{"formula": "In₂O₃(111) (bixbyite, clean surface)", "case": "surface In atom (bonded to 4 O, and to Cl of the adsorbate; 0.8 Å below the adsorbate-free surface's top heavy atom) beside the adsorbed product of the step HfCl4 → HfCl3* + Cl*, coverage 0.56 per nm²", "xc": "PBEsol ΔSCF on r²SCAN+rVV10 geometries", "remark": "its lab check passed, but had no case like this; the product may have lower forms", "ΔBE(In 3d5/2) vs. the substrate peak [eV]": 0.35}
{"formula": "bare, unpassivated amorphous InGaZnO₄", "case": "surface In atom (bonded to 4 O, and to I of the adsorbate; 1.1 Å below the adsorbate-free surface's top heavy atom) beside intact adsorbed SiH2I2, coverage 0.86 per nm²", "xc": "r²SCAN ΔSCF on r²SCAN+rVV10 geometries", "remark": "its lab check passed, but had no case like this; one small patch, and a learned potential made the glass; at best metastable, as a reacted form is lower", "ΔBE(In 3d5/2) vs. the substrate peak [eV]": -0.38, "initial-state contribution to the substrate-referenced indium 3d5/2 binding-energy shift [eV]": -0.39, "ΔBE_final(In 3d5/2) vs. substrate peak [eV]": 0.01}